Simulation summary

DFT (PBEsol) gives the (10-11) CaMg2P2O8 surface (P-3) (film thickness 3.8 Å) a specific surface energy of 0.50 J/m2.

DFT (PBEsol) gives the (100) Ni5Ge surface (C2/m) (film thickness 14.7 Å) a specific surface energy of 2.54 J/m2.

optB88-vdW predicts that the (110) surface of Ti2W (I4/mmm) (13.5 Å film) (remark: doubtful: it includes the strain energy of another functional's geometry) has a specific surface energy of 2.21 J/m2.

HSE12 gives the (100) Zr2PdAl2 surface (P4/mbm) (film thickness 16.2 Å) (remark: doubtful: it includes the strain energy of another functional's geometry) a specific surface energy of 2.06 J/m2.

HSE06 hybrid DFT gives the (101) surface of PdAg4Zn5 (P4/mmm) (12.1 Å film) (remark: doubtful: it includes the strain energy of another functional's geometry) a specific surface energy of 1.16 J/m2.

DFT (PBEsol) gives the (11-20) Hf4AlC2Se surface (P-6m2) (film thickness 8.3 Å) a specific surface energy of 2.36 J/m2.

DFT (PBEsol) gives the (010) Ta2Co3Cu3 surface (Cm) (film thickness 7.2 Å) a specific surface energy of 2.82 J/m2.

DFT (PBEsol) predicts that the (100) RbLiCl2 surface (P4/nmm) (film thickness 11.8 Å) has a specific surface energy of 0.20 J/m2.

SevenNet-l3i5 (machine-learned potential) predicts that the (110) TiPdNiAl surface (F-43m) (film thickness 8.5 Å) has a specific surface energy of 1.35 J/m2.

DFT (PBEsol) predicts that the (001) CaMn4Ge6 surface (I-42m) (film thickness 8.7 Å) has a specific surface energy of 1.51 J/m2.

DFT (PBEsol) gives the (010) Cd3Se2Te surface (Fdd2) (film thickness 6.6 Å) a specific surface energy of 0.32 J/m2.

r²SCAN+D3(BJ) predicts that the (11-20) GeC surface (P-6m2) (film thickness 4.8 Å) has a specific surface energy of 2.14 J/m2.

r2SCAN meta-GGA predicts that the (100) surface of Ga2AlP3 (C2) (5.8 Å film) has a specific surface energy of 1.06 J/m2.

MACE-MPA-0 (machine-learned potential) predicts that the (100) orthorhombic BeSiN2 surface (film thickness 12.4 Å) has a specific surface energy of 2.48 J/m2.

PET-OMat-S (machine-learned potential) predicts that the (001) surface of Co2PdNi2 (I4/mmm) (8.8 Å film) has a specific surface energy of 2.20 J/m2.

DFT (PBEsol) predicts that the (100) surface of In2Ga3As2Sb3 (Imm2) (6.5 Å film) has a specific surface energy of 0.56 J/m2.

DFT (PBEsol) predicts that the (11-20) surface of MgSc2O (R3m) (8.0 Å film) has a specific surface energy of 1.23 J/m2.

r2SCAN meta-GGA predicts that the (10-10) IrNi5 surface (P-62m) (film thickness 11.3 Å) (remark: doubtful: it includes the strain energy of another functional's geometry) has a specific surface energy of 2.27 J/m2.

MACE-MPA-0 (machine-learned potential) predicts that the (100) surface of CaAg2Ga (Pnma) (11.6 Å film) has a specific surface energy of 0.75 J/m2.

DFT-LDA predicts that the (100) Ni3Sb surface (I4/mmm) (film thickness 9.2 Å) (remark: doubtful: it includes the strain energy of another functional's geometry) has a specific surface energy of 2.15 J/m2.

vdW-DF-cx gives the (001) AuAl surface (P4/nmm) (film thickness 10.5 Å) (remark: doubtful: it includes the strain energy of another functional's geometry) a specific surface energy of 1.36 J/m2.

PET-OMAD-S (machine-learned potential) gives the (100) CaRuRhC2 surface (I-4m2) (film thickness 3.7 Å) a specific surface energy of 1.52 J/m2.

HSE06 hybrid DFT predicts that the (11-20) LaYAsSb surface (R3m) (film thickness 10.8 Å) (remark: doubtful: it includes the strain energy of another functional's geometry) has a specific surface energy of 1.16 J/m2.

DFT-LDA predicts that the (010) W2GeSi3 surface (Immm) (film thickness 4.0 Å) (remark: doubtful: it includes the strain energy of another functional's geometry) has a specific surface energy of 2.52 J/m2.